Computed values

Compound, System, Functional, Remark, Result
CH₃C(CH₂)OH/Ru(0001), -, detailed balance with unit sticking on rev-vdW-DF2, this method missed its lab check on binding energies, log10 of the rate constant for desorption in s⁻¹ at 200 °C 1.6; log10 of the rate constant for desorption in s⁻¹ at 300 °C 4.4; log10 of the rate constant for desorption in s⁻¹ at 400 °C 6.4
perovskite-structured LaScO₃, "(110) film, +2% biaxial epitaxial strain, Pnma, a_pc ≤ b_pc", r²SCAN+rVV10, this method missed its lab check; r2SCAN+rVV10 missed a lab check of how strain shifts anatase's soft mode, frequency of the soft mode polarized along a 156 1/cm; ω_soft (E ∥ b) 156 1/cm; frequency of the soft mode polarized along c 137 1/cm; soft-mode fraction of the ionic dielectric constant along a 0.31; fractional soft-mode contribution to ε_ion along b 0.31; Δε_soft/ε_ion along c 0.59